Crystal & Space group & Theory & ΔH$_f$ [eV atom⁻¹] \\
\hline
cubic Th$_4$Ge$_3$Bi & Pm-3m & r2SCAN+rVV10 & -0.83 \\
tetragonal Ba$_8$O(O$_2$)$_7$ & I4mm & HSEsol & -2.06 \\
BaMgPbAs2 & R-3m & rev-vdW-DF2 & -0.80 \\
monoclinic Ta$_{11}$Se$_2$S$_3$ & P2$_1$/m & r2SCAN+rVV10 & -0.53 \\
monoclinic YCu$_2$ScTeSe$_3$ & Pm & hybrid DFT (HSE06) & -1.30 \\
orthorhombic BiFeO$_4$ & Cmmm & r2SCAN+U & -1.27 \\
rhombohedral Li$_2$CaHf$_2$N$_4$ & R-3m & r2SCAN+rVV10 & -1.63 \\
monoclinic Cu$_{16}$PtSi$_7$O$_{24}$ & Pm & B3LYP & -1.54 \\
monoclinic BiHgO$_2$Cl & C2/c & r2SCAN+D4 & -1.02 \\
cubic Hg$_3$Te$_2$Br$_2$ & I2$_1$3 & r2SCAN+rVV10 & -0.41 \\
Cs1 F1 O5 Ta2 & P41212 & DFT (r2SCAN) & -3.15 \\
monoclinic Sb$_8$O$_{11}$ & Cm & r2SCAN+rVV10 & -1.36 \\